Calculated properties

DFT (PBEsol) run on Cr3VB2 (space group Fmm2), -0.8% uniaxial strain along [001] (remark: without LO-TO splitting) finished: ω_max(Γ) = 681 cm⁻¹